Simulation summary

[ωB97X-D3(BJ)] the gas-phase addition MoO2Br2 + HBr → MoO(OH)Br3: molar reaction entropy ΔrS at T = 298 K and p = 1 bar = -134.4 J/(mol K), change in zero-point energy on reaction = 13.1 kJ/mol
[r2SCAN with HSE06 band edges] polar orthorhombic HfO₂ [Pca2₁, no. 29], iron at an interstitial site (Feᵢ) (remark: a lower state may be missing; such peaks were too low in GaN): PL peak position for radiative electron capture by the +3 charge state = 3.01 eV
[HSE06 band edges on the r2SCAN+rVV10 line-up] wurtzite-phase Al₀.₆₇Sc₀.₃₃N (0001) layer between two grounded Ru (0001) contacts, 8 cation planes thick, ordered alloy with zigzag chains of the rarer cation, hcp Ru strained to fit the film, abrupt single-domain model, with 1 N added for each outermost cation at its top interface, polarized away from the top interface (remark: this method missed its lab check): Φn (P pointing away from the interface) = 2.82 eV, conduction-band offset from the electrode Fermi level (P toward the interface) = 1.93 eV, EF − EV at the interface that the polarisation points away from = 1.19 eV, hole barrier height for polarization directed toward the interface = 2.09 eV
[r2SCAN+rVV10 with PBEsol's Born charges and ε∞] (In, F) co-doped rutile TiO₂ with 1 In replacing Ti and 1 F replacing O in 16 formula units, lowest-energy ordering found, stress-free Cm structure, ideal rutile setting with a ≤ b, clamped single-domain response at 0 K (remark: this method missed its lab check; a very soft mode makes the permittivity uncertain along one axis; functionals disagree on how polar it is; the cell is polar, so this may be a frozen ferroelectric's response; undoped rutile TiO2 comes out much too soft): orientationally averaged static dielectric constant = 381, static dielectric tensor component εaa = 246, static εr along b = 246, static dielectric tensor component εcc = 650
[LAK on r2SCAN geometries] amorphous 1:3:6 indium-gallium-zinc oxide, Zn atom (bonded to 4 O; 3.80 Å from the defect) at interstitial H (charge -1; as a hydroxyl; nearest metals Zn at 2.2 Å, Zn at 2.4 Å, Ga at 2.4 Å, Zn at 2.7 Å and Zn at 2.8 Å) (remark: such values missed their lab check; a learned potential made the glass; metals trap two of the electrons, and in HSE06 such forms are almost never as stable as charge +1; includes a lasting rearrangement of the glass): ⁶⁷Zn C_Q = 27.6 MHz
[TASK] Zn substituting for Hf near the a-HfO₂/a-InGaZn₄O₇ interface, within a-HfO₂, 1.1 Å beyond interface 2, first shell of 6 O (remark: one site in one model; involves a charge at which the stack's own anions bond to each other; not converged with the cell's size; the same calculation in HSE06 missed its lab check): Fermi level above the amorphous InGaZn₄O₇ VBM at which charge states 0 and -2 have equal formation energy = 0.34 eV
[r²SCAN] amorphous InGaZnO4 of low density (4.75 g/cm³), O atom (bonded to 3 In and 1 Ga; 3.82 Å from the defect) at interstitial H (charge +1; as a hydroxyl; nearest metals Ga at 2.4 Å, Zn at 2.6 Å, In at 2.7 Å, Ga at 3.2 Å and Zn at 3.3 Å) (remark: not checked against measurements; a learned potential made the glass; includes a lasting rearrangement of the glass; without the cell's charged background, about 0.2 eV higher per unit of positive charge; with the core hole its sign may differ): ΔEB(O 1s, initial state) with respect to the pristine-film O average = -0.30 eV, O 1s binding energy shift without final-state effects, relative to the same atom in the absence of the defect = 0.00 eV
[r2SCAN+rVV10] amorphous In2O3, reaction In-O + NH3 → In-NH2 + H-O of one molecule with one In-O bond, at one 2.15 Å bond picked as typical, with the attacked In bonded to 5 O, and the leaving O to 4 In at angles of 99°, 102° and 107° to the bond, with the molecule beside it, before it reacts (remark: a learned potential made the glass; other bonds change too): q_Bader(attacked In) = 1.90 e, Bader charge q(O) of the leaving atom = -1.27 e, Bader charge on the N atom of the molecule = -1.36 e, AIM charge on the hydrogen atom being transferred = 0.56 e
[r2SCAN on r2SCAN+rVV10 geometries] unsupported 6-cation-layer Hf₀.₅Zr₀.₅O₂ (1̄11) slab cleaved from the monoclinic P21/c phase, Hf and Zr in alternate planes, with 2 H2O taken up on each face, doped with 2 Gd for Hf and 1 O vacancy per 44 Å² cell, dopants in the second cation layer at the face with the higher vacuum level before doping (remark: the same calculation in r2SCAN+rVV10 missed its lab check): dopant segregation energy relative to the middle of the slab (negative = favorable) = -0.253 eV per Gd
[HSE06] wurtzite GaN, ruthenium at the gallium position (Ru_Ga), charge +2, spin 1/2, about Cs symmetry, nucleus: Ga with 4 N at 1.92 to 2.02 Å, 3.24 Å from the atom with the most spin, mean of 2 alike (remark: the isotropic part lacks core polarization): ⁶⁹Ga isotropic hyperfine coupling = 4.53 MHz, b(⁶⁹Ga) (axial hf term, A∥ = a + 2b) = 1.79 MHz
[HSE06 at r2SCAN's lattice] zinc-blende ZnS, hydrogen at an interstitial site (Hᵢ), charge +1, C3v symmetry, local vibrational mode: the 2nd highest of 4 found about its light atoms, a bend or wag of H across its bond to S, 2-fold degenerate: harmonic frequency calculated in the 64-atom host supercell with one k-point = 405 1/cm
[harmonic transition-state theory on r2SCAN+rVV10//rev-vdW-DF2] reaction Cu(dmap)2* → Cu(CH₃N(CH₃)CH₂C(CH₃)O)(dmap)* + H* on Al-terminated θ-CuAl₂(001) precovered with 2.7 C₂H₅ per nm², 1.83 nm² cell, dmap: 1-dimethylamino-2-propoxide (remark: the same calculation in rev-vdW-DF2 missed its lab check on clean surfaces' barriers; may be too fast, as any rise to the separated fragments isn't counted; further bonds break past the saddle): log10 of the unblocked reaction probability per gas-surface encounter at 300 °C (no blocking by the layer) = 0.0
[PBEsol on HSE06 geometries] cubic Y2O3 [Ia-3], interstitial O next to interstitial O, charge -1, spin 1/2, about C1 symmetry, nucleus: Y with 7 O at 2.23 to 2.37 Å, 2.26 Å from the atom with the most spin (remark: this charge is never the stable one; the isotropic part lacks core polarization): A_iso(⁸⁹Y) = 5.17 MHz, anisotropic ⁸⁹Y hyperfine parameter b (A∥ = a + 2b) = -0.58 MHz
[G0W0@ωB97X-D3(BJ)//ωB97X-D3(BJ)] gaseous TeBr(NH2), name: amidobromotellurium (remark: not checked against measurements): vertical ionization energy from occupied level 2 (counted from the HOMO, degenerate levels as one) = 10.3 eV, vertical ionization energy from occupied level 3 (counted from the HOMO, degenerate levels as one) = 10.8 eV, vertical ionization energy from occupied level 4 (counted from the HOMO, degenerate levels as one) = 11.1 eV, vertical ionization energy from occupied level 5 (counted from the HOMO, degenerate levels as one) = 12.2 eV, vertical ionization energy from occupied level 6 (counted from the HOMO, degenerate levels as one) = 14.2 eV, vertical ionization energy from occupied level 7 (counted from the HOMO, degenerate levels as one) = 17.3 eV
[GGA-PBEsol] low-cristobalite SiO₂(101) (single-silanol coverage: 4.9 nm⁻²), band of the skeletal bend at Mo bonded to five C and O (mixed with the skeletal bend at C bonded to Mo and O; 2 modes per cell) at the reacting site after the step Mo(CO)6 → Mo(CO)5* + CO, lateral cell size 1.6 nm² (remark: such values missed their lab check in r2SCAN+rVV10; the product may have lower forms): intensity-weighted average harmonic wavenumber = 631 1/cm
[GGA-PBEsol] diffusion of the pair of substitutional Zr and a vacancy on Si sites along the (114)[1-10] symmetric tilt grain boundary in C11b WSi2 (remark: not checked against measurements; may be too low, as the bulk's cell is small): migration barrier in the easiest direction minus the bulk's, plus the segregation energy = -2.47 eV
[r2SCAN+rVV10] Sc adatom on freestanding h-BN (monolayer) with a Stone-Wales bond-rotation defect, at the top of the penetration barrier (remark: the highest hop lies on one face, not in the crossing): h above the central plane of the sheet = -1.85 Å, QTAIM charge of Sc = 1.10 e, local magnetic moment on the Sc atom from Hirshfeld partitioning = 0.96 Bohr magnetons, total spin magnetic moment = 1 Bohr magnetons, shortest scandium–nitrogen distance = 2.06 Å, shortest scandium–boron distance = 2.29 Å
[r2SCAN+rVV10] NF₃ adsorbate on the clean (111) surface of aluminum, not dissociated, surface concentration 0.91E14 cm-2 (remark: at best metastable, as a reacted form is lower in r2SCAN+rVV10): d_min(F_ads···Al_surf), nonbonded = 3.51 Å, largest change in F-N bond length on adsorption = 0.003 Å
[RPBE//r2SCAN+rVV10] S/Ge(100), coverage 6.3 S nm⁻², adsorbed on the clean p(2×2) buckled-dimer reconstruction, reaction S(g) → S(surface), lateral cell area of 1.28 nm² (remark: r2SCAN+rVV10 missed its lab check on metals; a rebuilt layer, which a real surface needn't reach): average ΔE of reaction over the coverage range from zero to the present coverage = -3.70 eV
[HSE06] ordered Hf₀.₅Zr₀.₅O₂ [Pc, no. 7], silicon at the hafnium position (Si_Hf), total magnetic moment 1 μB for q = +1 and 0 μB for q = 0 (remark: it has rearranged away from the named sites; such values missed their lab check): effective vibrational energy ħΩ of the charge +1 state along the +1/0 configuration coordinate = 29 meV, energy released on relaxing charge state 0 from the equilibrium geometry of charge state +1 to its own = 1.60 eV, Huang–Rhys factor in charge state 0, starting from the geometry of charge state +1 = 49, effective vibrational energy ħΩ of the charge 0 state along the +1/0 configuration coordinate = 29 meV, FWHM at 0 K of the luminescence from electron capture by a centre of charge +1 = 0.61 eV
[TASK on r2SCAN+rVV10 geometries] short-circuited Pt(111)/wurtzite AlN(0001)/Pt(111) capacitor, 8 cation planes thick, fcc Pt strained to fit the film, single domain, with 1/3 O added for each outermost cation at its top interface, polarized away from the top interface (remark: the same calculation in HSE06 missed its lab check; an electrode reconstructed; an interface reacted): Φn (P pointing away from the interface) = 4.23 eV, conduction-band offset from the electrode Fermi level (P toward the interface) = 4.38 eV, EF − EV at the interface that the polarisation points away from = 1.78 eV, hole barrier height for polarization directed toward the interface = 1.63 eV
[ωB97M-V/SMD//B3LYP-D4] aqueous-phase scission of the silicon–nitrogen bond in SiF₃-N(CH₃)₂ (a molecular model for SiCN) by HF, 3 additional explicit water molecules, 1 M etchant, associative mechanism (remark: this method missed its lab check): E_elec(RC) rel. to isolated reactants = -20.3 kJ/mol, electronic energy change from the isolated reactants to the first TS (silicon–fluorine bond formation and hydrogen transfer) = -4.1 kJ/mol, relative electronic energy of the first intermediate (adduct, separated reactants = 0) = -47.8 kJ/mol, electronic energy of TS2 (2 H transfers) relative to the separated reactants = -41.3 kJ/mol, relative electronic energy of the second intermediate (adduct, separated reactants set to zero) = -128.2 kJ/mol, E_elec of the Si–O bond-forming transition state TS3 relative to the sum of the isolated reactant energies = -116.4 kJ/mol
[GGA-PBEsol] single Co atom adsorbed on Mo(110) at a biaxial strain of −3% (remark: not checked against measurements; functionals disagree on its spin): activation energy for adatom hopping along the easiest direction = 0.559 eV
[r2SCAN on r2SCAN+rVV10 geometries] clean Co(0001) surface, adsorbed product of the step Ti(NMe2)4 → Ti(NMe2)3* + NMe2*, at a coverage of 1.19/nm² (remark: the product may have lower forms): surface work function in the presence of the adsorbate = 3.19 eV